Simulation summary

When the (11-20) facet of Mg-Zn compound Mg5Zn [P-6m2, hexagonal] (9.4 Å film) is calculated with DFT (r2SCAN), the work function is 3.51 eV.

When the (110) facet of Ir-Rh compound IrRh [Pmmn, orthorhombic] (11.0 Å film) is calculated with DFT (r2SCAN), the work function is 5.37 eV.

When a thin film exposing the (001) face of Pd-Al compound Pd2Al (about 15 Å thick, with Au for the outermost Pd) is calculated with vdW-DF3-opt1, the work function is 5.09 eV.

When a thin film exposing the (10-10) face of iron diboride (FeB2) (about 10 Å thick, with Ru for the outermost Fe) is calculated with SCAN+rVV10, the work function is 4.79 eV.

When a 2D form of iridium nickel selenide IrNiSe4 [C2/m, monoclinic] (1 layer) is calculated with r²SCAN+D3(BJ), the work function is 5.41 eV.

We ran DFT (PBEsol) on the (001) surface of NpAs [Fm-3m] (5.7 Å film) and found that its work function is 4.24 eV.

When the (010) facet of Mo2AsS2 [P21/m, monoclinic] (9.5 Å film) is calculated with r²SCAN+rVV10, the work function is 4.63 eV.

When the (100) facet of Ta-Co compound Ta4Co5 [I4/mmm, tetragonal] (8.0 Å film) is calculated with MVS, the work function is 3.80 eV.